Computed values

Formula & Space group & Theory & Electronic DOS at the Fermi energy [per eV per atom] \\
\hline
Y3Mg3RhGa2 & P-62m & r2SCAN & 0.72 \\
Ca5La & Amm2 & r2SCAN & 0.77 \\
La2Pt3Al5 & Ibam & r2SCAN & 0.50 \\
LaIrAuSn2 & P4/nmm & r2SCAN & 0.49 \\
Ni8Ir & I4/mmm & r2SCAN & 1.01 \\
K2MnI2Br4 & C2/m & r2SCAN+U+rVV10 & 0.080 \\
NiCrCl6 & P-31m & r2SCAN+U+rVV10 & 0.55 \\
NbCoB3 & Cmcm & r2SCAN & 0.26 \\
La2Ir4SnSi3 & P-4m2 & r2SCAN & 0.42 \\
Mg5TiPd6 & Cmmm & r2SCAN & 0.45 \\
Y6Rh5Pt & Cmmm & r2SCAN & 0.48 \\
Ba4CrNb3O12 & Im-3m & r2SCAN+U & 0.19 \\
Sc5Ni4Zn & P4/mmm & r2SCAN & 0.73 \\
L12 Cu3Au & Pm-3m & r2SCAN & 0.26 \\
Ca2AgZn7 & P-4m2 & r2SCAN & 0.45 \\
SrMg2 & Fd-3m & r2SCAN & 0.79 \\